Formula & Space group & System & Method & Remark & Result \\
\hline
Co$_{4}$HfV$_{3}$ & Im-3m & - & DFT-r2SCAN & - & volume per atom 13 A^3/atom \\
CsK$_{2}$LiCl$_{4}$ & Cmmm & - & DFT-PBEsol & - & volume per atom 29 A^3/atom \\
SrCaNI & P-3m1 & - & PBE0 & - & calculated bandgap energy 3.7 eV \\
Ni$_{8}$N & Fm-3m & - & DFT-r2SCAN & - & net spin moment 0.4 μB per atom \\
Ba$_{3}$CaSn$_{2}$Bi$_{2}$ & Fmmm & - & DFT-PBEsol & - & electronic density of states near the Fermi level (within about 0.4 eV) 0.525 states/eV per atom; Hill-averaged shear modulus G$_{H}$ 20.07 GPa; VRH-averaged elastic modulus E 50.27 GPa; frequency of the highest optical mode at Γ in the computed cell 135.9 1/cm; isotropic Poisson ratio (VRH) 0.252; polycrystalline longitudinal sound velocity 2.993 km s⁻¹ \\
Ni10SnSi & C2/m & - & DFT-r2SCAN & - & electronic density of states near the Fermi level (within about 0.4 eV) 0.872 states/eV per atom; spin polarisation near the Fermi level -49.82 %; frequency of the highest optical mode at Γ in the computed cell 314.0 1/cm; maximum local spin moment 0.510 Bohr magnetons; enthalpy of mixing ΔH$_{mix}$ from the Cmmm end members Ni$_{5}$Sn and Ni$_{5}$Si 25.02 meV/atom \\
Ti$_{3}$GaC & Pm-3m & - & DFT-r2SCAN & - & frequency of the highest optical mode at Γ in the computed cell 704.7 1/cm; isotropic Poisson ratio (VRH) 0.238; polycrystalline longitudinal sound velocity 7.591 km s⁻¹; v$_{t}$ (polycrystal) 4.449 km s⁻¹; Debye temperature (elastic) 605.1 K \\
magnesium boron nitride & P4/mmm & -1.2% uniaxial strain parallel to [001] & DFT-r2SCAN & without LO-TO splitting & highest optical phonon frequency at Γ 1789 1/cm \\